| formula | symmetry | theory | result |
|---|---|---|---|
| TlCrF₆ | No. 148 | SOGGA11-X | net magnetic moment μ 0.38 Bohr magnetons per atom |
| InAl₂NSb₂ | No. 8 | r²SCAN | cell length a 13.92 Å; unit-cell parameter b 3.138 Å; c lattice constant 6.636 Å; density 5.076 g/cm^3; mean NN distance 2.324 Å; β (conventional cell) 105.8 ° |
| Mg₃Cd₂ZnSe₆ | No. 156 | SG4 | Debye temperature from elastic constants 206.0 K |
| SrNi₂SiGe | No. 107 | PBEsol+DMFT | long-time d-shell moment in the paramagnet (maximum over sites) 0.065 μ_B; max. d-shell μ_inst 0.975 μ_B; quasiparticle mass enhancement 1.182 |